Formula  Symmetry  Case  lab value  Theory  Result
LaCoH₆  #166  -  -  DFT (r2SCAN)  density 5.03 g/cm³; energy above competing phases -55 meV/atom; cohesive energy 3.30 eV/atom
NaSrP  #189  -  -  LAK  density 3.09 g/cm³; energy above competing phases -75 meV/atom
ScFe₂Rh₅  #139  -  -  DFT (PBE)  density 9.82 g/cm³; energy above competing phases 10 meV/atom; cohesive energy 5.65 eV/atom; states at Fermi level 0.96 per eV per atom
Sc₂TlGa₅  #65  -  -  DFT (r2SCAN)  density 7.29 g/cm³; energy above competing phases 104 meV/atom; cohesive energy 3.43 eV/atom; states at Fermi level 0.43 per eV per atom
matlockite (lead fluorochloride)  #129  -  density 7.05 g/cm³ (tetragonal, 298 K)  DFT (r2SCAN)  density 7.09 g/cm³; energy above competing phases -42 meV/atom; cohesive energy 3.70 eV/atom
Cu₃PSe₃S  #31  -  -  r²SCAN+D3  density 5.32 g/cm³; energy above competing phases -1 meV/atom
Li₃Ho₃Bi₄  #220  -  -  DFT (PBE)  density 9.17 g/cm³; energy above competing phases 205 meV/atom
BeMnAlO4  P21  -  -  r²SCAN+U  density 4.18 g/cm³; energy above competing phases 35 meV/atom
KAgNi2F6  Fm-3m  -  -  DFT (PBE)  density 4.80 g/cm³; energy above competing phases 10 meV/atom; cohesive energy 3.78 eV/atom
lutetium oxide chloride  #59  -  -  DFT (r2SCAN)  density 5.81 g/cm³; energy above competing phases 56 meV/atom; cohesive energy 6.11 eV/atom
Hg2AsF6  P21/c  -  -  DFT (r2SCAN)  density 6.36 g/cm³; energy above competing phases -2 meV/atom; cohesive energy 2.91 eV/atom
Au2HgIn2Sn  R3m  -  -  DFT (r2SCAN)  density 10.84 g/cm³; energy above competing phases 17 meV/atom; cohesive energy 2.74 eV/atom; states at Fermi level 0.33 per eV per atom
As₂SeS₂  #14  -  -  r²SCAN+rVV10  density 4.00 g/cm³; energy above competing phases -8 meV/atom; cohesive energy 3.17 eV/atom
lithium hydroselenide  #129  -  -  r²SCAN+rVV10  density 2.65 g/cm³; energy above competing phases 40 meV/atom; cohesive energy 2.91 eV/atom
LiSn₂Te₃  #166  NM calculation  -  DFT (r2SCAN)  density 5.91 g/cm³; cohesive energy 2.94 eV/atom; states at Fermi level 0.457 per eV per atom
Th₂Pd₂Sn  #65  -  -  DFT (PBEsol)  density 11.33 g/cm³; states at Fermi level 0.81 per eV per atom
Th₃NiPt₂Al₃  #189  -  -  DFT (r2SCAN)  density 10.82 g/cm³; energy above competing phases 9 meV/atom; cohesive energy 5.92 eV/atom; states at Fermi level 0.37 per eV per atom
NaCoO2  Pna21  -  -  r²SCAN+rVV10  density 3.63 g/cm³; energy above competing phases 187 meV/atom; cohesive energy 4.40 eV/atom
TaNiGa  #216  -  -  DFT (PBE)  density 10.82 g/cm³; cohesive energy 5.51 eV/atom
GdAl2  Fd-3m  -  density 5.689 g/cm³ (X-ray density)  DFT (r2SCAN)  density 5.72 g/cm³; energy above competing phases -102 meV/atom; cohesive energy 4.30 eV/atom; states at Fermi level 0.34 per eV per atom
dittmarite-type KNiPO₄·H₂O  -  -  -  r²SCAN+U  density 3.26 g/cm³; energy above competing phases -15 meV/atom
Sr₄MnTe₅  #166  -  -  DFT (r2SCAN)  density 4.70 g/cm³; energy above competing phases 87 meV/atom; cohesive energy 3.84 eV/atom
Li₃VS₄  #121  -  -  r²SCAN+rVV10  density 2.06 g/cm³; energy above competing phases 29 meV/atom; cohesive energy 3.99 eV/atom
CsSmCdTe₃  #63  -  density 5.689 g/cm³ (orthorhombic, calculated from X-ray cell)  DFT (r2SCAN)  density 5.49 g/cm³; energy above competing phases -19 meV/atom